DFT results

Calculations on Si-O bond breaking by HF(aq) in SiO2 modeled as a SiF3-OSiH3 cluster (no explicit water beyond the model, etchant concentration 1 mol·L⁻¹, associative mechanism) with ωB97M-V/SMD//B3LYP-D4 (remark: this method missed its lab check) yield a G(reactant complex) − G(separated reactants) at 25 °C of 13.9 kJ mol⁻¹, a free energy of TS1 (Si–F formation with H transfer) relative to the isolated reactants at 25 °C of 102.0 kJ mol⁻¹, a ΔG of the adduct intermediate with respect to the separate reactants at 25 °C of 16.3 kJ mol⁻¹ and a Gibbs free energy of the product complex relative to the separated reactants at 25 °C of 18.2 kJ mol⁻¹.